Computed values

DFT-r2SCAN predicts that an O atom (bonded to 2 In and 1 Zn; 3.49 Å from the defect) at an O vacancy holding one H (charge -1; as H on metal; the missing O was bonded to 2 Ga and 2 Zn; nearest metals Zn at 1.3 Å, Zn at 1.6 Å, Ga at 2.3 Å, In at 2.8 Å and Ga at 3.2 Å) in amorphous InGaZnO4 generated with a cooling rate of 3 K/ps (remark: not checked against measurements; a learned potential made the glass; it may ionize in a larger cell; metals trap two of the electrons, and in HSE06 such forms are almost never as stable as charge +1; without the cell's charged background, about 0.2 eV higher per unit of positive charge; with the core hole its sign may differ) has an O 1s BE shift (initial state only) vs. mean O BE of the defect-free film of -0.19 eV and an O 1s binding energy shift in the initial-state approximation, relative to the same atom without the defect of -0.22 eV.
DFT-r2SCAN gives an O atom (bonded to 2 Ga and 1 Zn; 2.79 Å from the defect) at interstitial H (charge +1; as a hydroxyl; nearest metals Zn at 2.2 Å, Ga at 2.5 Å, Ga at 2.8 Å, Zn at 2.8 Å and In at 3.0 Å) in amorphous phase of In-Ga-Zn-O with 3:1:2 cation stoichiometry (remark: not checked against measurements; a learned potential made the glass; without the cell's charged background, about 0.2 eV higher per unit of positive charge; with the core hole its sign may differ) an O 1s BE shift (initial state only) vs. mean O BE of the defect-free film of -0.11 eV and an O 1s binding energy shift in the initial-state approximation, relative to the same atom without the defect of -0.03 eV.